First-principles data

Calculations on Hf$_4$Ir$_3$Pd (space group Pm) with r²SCAN yield a field gradient Vzz (Pd) of -4.96 ×10²¹ V/m², a field gradient's asymmetry (Pd) of 0.60, a quadrupole coupling size (Pd) of 79.1 MHz and a highest NQR line (Pd) of 22.4 MHz. With r²SCAN, we obtain for Ta$_2$Al$_5$Ge$_5$ (space group Cmcm) a field gradient Vzz (Ta) of -27.3 ×10²¹ V/m², a field gradient's asymmetry (Ta) of 0.36, a quadrupole coupling size (Ta) of 2091 MHz and a highest NQR line (Ta) of 442 MHz. With r2SCAN+rVV10, we obtain for Co$_2$IrNb$_4$Se$_{12}$ (space group C2/m) a field gradient Vzz (Co) of -3.77 ×10²¹ V/m², a field gradient's asymmetry (Co) of 0.75, a quadrupole coupling size (Co) of 38.3 MHz and a highest NQR line (Co) of 7.72 MHz. With r²SCAN, we obtain for Nb$_3$N (space group Pnma) a field gradient Vzz (N) of -0.88 ×10²¹ V/m², a field gradient's asymmetry (N) of 0.11, a quadrupole coupling size (N) of 0.437 MHz and a highest NQR line (N) of 0.340 MHz. Calculations on RhPt$_2$Zn$_3$ (space group P4/mmm) with r²SCAN yield a field gradient Vzz (Rh) of 1.54 ×10²¹ V/m² and a field gradient's asymmetry (Rh) of 0.00. Calculations on BaSrCaBr$_6$ (space group P$\bar{3}$1c) with r2SCAN+rVV10 yield a field gradient Vzz (Br) of -7.35 ×10²¹ V/m², a field gradient's asymmetry (Br) of 0.59, a quadrupole coupling size (Br) of 54.9 MHz and a highest NQR line (Br) of 29.0 MHz. With r2SCAN+rVV10, we obtain for Bi$_4$CdS$_7$ (space group Cm) a field gradient Vzz (Cd) of -11.7 ×10²¹ V/m² and a field gradient's asymmetry (Cd) of 0.03. With r²SCAN, we obtain for Ca$_2$Ir$_4$ZnP$_3$ (space group P$\bar{4}$m2) a field gradient Vzz (Ca) of 1.34 ×10²¹ V/m², a field gradient's asymmetry (Ca) of 0.12, a quadrupole coupling size (Ca) of 1.32 MHz, a highest NQR line (Ca) of 0.282 MHz, a field gradient Vzz (Zn) of -0.13 ×10²¹ V/m² and a field gradient's asymmetry (Zn) of 0.00. With r²SCAN, we obtain for YRuSi (space group Pnma) a field gradient Vzz (Y) of 3.63 ×10²¹ V/m², a field gradient's asymmetry (Y) of 0.65, a field gradient Vzz (Ru) of 6.23 ×10²¹ V/m², a field gradient's asymmetry (Ru) of 0.21, a quadrupole coupling size (Ru) of 69.3 MHz and a highest NQR line (Ru) of 20.6 MHz. With r²SCAN, we obtain for Ca2Rh3PdGa4 (space group P-4m2) a field gradient Vzz (Ca) of 0.60 ×10²¹ V/m², a field gradient's asymmetry (Ca) of 0.63, a quadrupole coupling size (Ca) of 0.592 MHz, a highest NQR line (Ca) of 0.122 MHz, a field gradient Vzz (Pd) of 9.69 ×10²¹ V/m² and a field gradient's asymmetry (Pd) of 0.00. With r²SCAN, we obtain for SrMn$_2$P$_2$ (space group I4/mmm) a field gradient Vzz (Sr) of -1.23 ×10²¹ V/m², a field gradient's asymmetry (Sr) of 0.00, a quadrupole coupling size (Sr) of 9.10 MHz, a highest NQR line (Sr) of 1.52 MHz, a field gradient Vzz (Mn) of 3.05 ×10²¹ V/m² and a field gradient's asymmetry (Mn) of 0.00. Calculations on VAgSb (space group P4/nmm) with r²SCAN yield a field gradient Vzz (V) of 1.11 ×10²¹ V/m², a field gradient's asymmetry (V) of 0.00, a quadrupole coupling size (V) of 1.40 MHz, a highest NQR line (V) of 0.300 MHz, a field gradient Vzz (Ag) of -4.57 ×10²¹ V/m² and a field gradient's asymmetry (Ag) of 0.00. Calculations on C$_6$H$_6$I$_2$N$_2$O (space group P$\bar{1}$) with r2SCAN+rVV10 yield a field gradient Vzz (O) of -14.3 ×10²¹ V/m², a field gradient's asymmetry (O) of 0.33, a quadrupole coupling size (O) of 8.83 MHz and a highest NQR line (O) of 2.60 MHz. With r²SCAN, we obtain for CaNiCu$_2$Ga$_4$ (space group R$\bar{3}$m) a field gradient Vzz (Ca) of 0.10 ×10²¹ V/m², a field gradient's asymmetry (Ca) of 0.00, a quadrupole coupling size (Ca) of 0.101 MHz, a highest NQR line (Ca) of 0.022 MHz, a field gradient Vzz (Ni) of -0.92 ×10²¹ V/m² and a field gradient's asymmetry (Ni) of 0.00. With r2SCAN+rVV10, we obtain for C$_9$H$_{17}$NO$_2$ (space group P$\bar{1}$) a field gradient Vzz (N) of -5.02 ×10²¹ V/m², a field gradient's asymmetry (N) of 0.42, a quadrupole coupling size (N) of 2.48 MHz and a highest NQR line (N) of 2.12 MHz. Calculations on LaRu2Ga2B (space group P4/mmm) with r²SCAN yield a field gradient Vzz (B) of 1.69 ×10²¹ V/m², a field gradient's asymmetry (B) of 0.00, a quadrupole coupling size (B) of 1.66 MHz and a highest NQR line (B) of 0.830 MHz.